{"compound": "4H-silicon carbide", "system": "As atom occupying a Si lattice site next to the H interstitial, 4H polytype, charge +1, spin 1/2, on the quasi-cubic site of Si, about Cs symmetry, nucleus: C with 3 Si at 1.89 to 1.91 Å and 1 As at 1.92 Å, 1.92 Å from the atom with the most spin, mean of 2 alike", "method": "r2SCAN on HSE06 geometries", "remark": "this charge is never the stable one", "Voronoi atomic spin population ρ [electrons]": 0.058}
{"compound": "silicon (Si)", "system": "Ga at a substitutional site next to Sn at a substitutional site, charge 0, spin 1/2, about C3v symmetry, nucleus: Ga with 3 Si at 2.36 to 2.37 Å and 1 Sn at 2.66 Å, part of the defect, 2.66 Å from the atom with the most spin", "method": "HSE06", "remark": "probably depends on the cell's size", "Voronoi atomic spin population ρ [electrons]": 0.137, "net s-electron spin within the atom's projector augmented-wave sphere [electrons]": 0.002, "integrated p spin density inside the atomic PAW sphere [electrons]": 0.106, "d-projected spin magnetization within the atom's PAW sphere [electrons]": 0.012}
{"compound": "α-quartz silica", "space_group": "P3₂21", "system": "Cr atom occupying a Si lattice site, charge -2, spin 2, about C2 symmetry, nucleus: Si with 4 O at 1.55 to 1.65 Å, 3.12 Å from the atom with the most spin, mean of 2 alike", "method": "PBEsol on HSE06 geometries", "Voronoi atomic spin population ρ [electrons]": 0.008}
{"compound": "monoclinic HfO2", "space_group": "P21/c", "system": "Mg on Hf's site next to N on O's site, charge +2, spin 1/2, on the O site with 3 Hf at a mean 2.08 Å, about C1 symmetry, nucleus: Hf with 7 O at 2.03 to 2.44 Å, 3.51 Å from the atom with the most spin", "method": "PBEsol on HSE06 geometries", "Voronoi atomic spin population ρ [electrons]": 0.004}
{"compound": "beta-silicon nitride", "system": "C interstitial, charge +3, spin 1/2, about Cs symmetry, nucleus: Si with 4 N at 1.70 to 1.86 Å, 2.83 Å from the atom with the most spin, mean of 2 alike", "method": "HSE06", "Voronoi atomic spin population ρ [electrons]": 0.013, "net s-electron spin within the atom's projector augmented-wave sphere [electrons]": 0.003, "integrated p spin density inside the atomic PAW sphere [electrons]": 0.005, "d-projected spin magnetization within the atom's PAW sphere [electrons]": 0.002}